Sr₃Ag₇Ga₂ in R-3m, No. 166
functional: r2SCAN
average volume per atom: 22.4 A^3/atom

LiCd₂AlTe₄ in I-4, No. 82
functional: r2SCAN+rVV10 shifted to the HSE06 gap
long-wavelength refractive index: 2.55
ε_inf: 6.50
n(589 nm): 2.80
long-wavelength Δn: 0.021
Δn(589 nm): 0.035
lowest photon energy with direct absorption coefficient α_dir ≥ 1 μm⁻¹: 2.42 eV